InGaZnO4 in the amorphous state, O atom (bonded to 2 In and 2 Ga; 2.83 Å from the defect) at an O vacancy holding one H (charge +1; as H on metal; the missing O was bonded to 1 In, 1 Ga and 1 Zn; nearest metals Ga at 1.7 Å, Zn at 2.1 Å, In at 2.3 Å, Zn at 2.8 Å and Zn at 3.0 Å) by HSE06 on r²SCAN geometries (remark: such values missed their lab check; a learned potential made the glass) -> ¹⁷O NMR quadrupolar coupling parameter C_Q 1.92 MHz
perovskite SrTiO3 with 4 Sn for Ti in 8 formula units, one quasi-random cell, stress-free, space group Cc, pseudocubic axes a ≤ b ≤ c by PBEsol (remark: the same calculation in PBEsol on the r2SCAN+rVV10 structure missed its lab check; its symmetry isn't settled) -> optical dielectric constant ε_opt (E ∥ a) 5.02, high-frequency dielectric constant along b 4.98, ε∞ (E ∥ c) 4.98
splitting of chemisorbed CH2OH into adsorbed CHOH and a hydrogen adatom on Al-terminated Al3Ti(110) by r²SCAN+rVV10//rev-vdW-DF2 (remark: not checked against measurements) -> ΔEr (each adsorbed species calculated separately) 0.75 eV
an adlayer of AlF on Al/Ir-terminated IrAl(110), 1.02 nm² cell by rev-vdW-DF2 (remark: not checked against measurements; the surface itself rearranges) -> average chemisorption or physisorption energy per adsorbate at 13.7 per nm², negative if bound -2.20 eV
product complex of the vapor-phase ligand redistribution SiH2I2 + AlH3 → SiH3I + AlH2I, singlet by ωB97X-D3(BJ) -> Al–I distance (bond formed in the reaction) 2.50 Å, MBO(Al–I) for the bond formed during the reaction 1.03
monoclinic hafnia (space group P2_1/c), Mg_Hf, net spin 2 μB at charge +2 and 1 μB at charge +1 by HSE06 (remark: the same atoms are lower as another defect; such energies were too low in their lab check) -> vertical emission energy for radiative electron capture at charge state +2 4.33 eV
otherwise clean (10-10)-oriented Al0.5Ga0.5N surface, reaction NH3(g) + CH3* → NH2* + CH4(g) (exchange with a surface group; the molecule's H atom bonds to the surface group's C atom, and the rest of the molecule stays on the surface) at a surface Ga atom, a neighbouring N bears H, 1.27 nm² cell by ωB97M-V//r²SCAN+rVV10 (remark: not checked against measurements; one random arrangement of the alloy) -> E_ads before reaction (negative = bound) -1.58 eV, reaction energy after desorption of the gaseous product, relative to the separated reactants -0.42 eV, energy change from separated reactants to products still adsorbed on the surface -0.74 eV, desorption energy of the volatile product 0.32 eV
gaseous In(NEtMe) by PBE0-D3(BJ) -> permanent electric dipole moment 0.30 D, orbital energy of the HOMO -5.54 eV, calculated frontier orbital energy gap 4.19 eV, zero-point vibrational energy (ZPVE) 285.0 kJ/mol, S°(298 K) 357 J/(mol K), wavenumber of the strongest IR-active mode in the harmonic approximation 2946 cm-1
amorphous In-Ga-Zn oxide (In:Ga:Zn = 3:1:2), Ga atom (bonded to 4 O; 3.89 Å from the defect) (the lower in coupling of 2 such) at an O vacancy holding two H (charge 0; as two H on metals; the missing O was bonded to 4 In; nearest metals In at 1.9 Å, In at 2.2 Å, In at 2.4 Å, In at 2.4 Å and Ga at 3.4 Å) by r2SCAN (remark: such values missed their lab check; a learned potential made the glass) -> C_Q (e²qQ/h) of ⁷¹Ga -12.7 MHz, η (EFG) 0.69
prereaction complex for gas-phase formation of MoF4I and HF from MoF5 and HI by protonolysis, doublet by ωB97X-D3(BJ) -> H–F distance (bond formed in the reaction) 2.80 Å, MBO(H–F) for the bond formed during the reaction 0.00
Nb (space group Im-3m), jump of one solute Sb atom into a neighboring Nb vacancy, 2.86 Å jump with fractional vector 0.5, 0.5, 0.5 by r2SCAN (remark: not checked against measurements) -> migration barrier 0.88 eV
Si (silicon), Au_Si-F_i associate, charge -1, spin 1/2, about Cs symmetry, nucleus: Au with 3 Si at 2.34 to 2.43 Å and 1 F at 2.47 Å, part of the defect, 2.43 Å from the atom with the most spin by PBEsol on HSE06 geometries (remark: transition-metal guests' couplings missed their lab check; a mean over unlike nuclei or directions; sensitive to the k-mesh; the orbital term is left out, and may be large) -> isotropic part of the ¹⁹⁷Au hyperfine tensor -9.05 MHz, ¹⁹⁷Au anisotropic hyperfine coupling b (A∥ = a + 2b) 12.6 MHz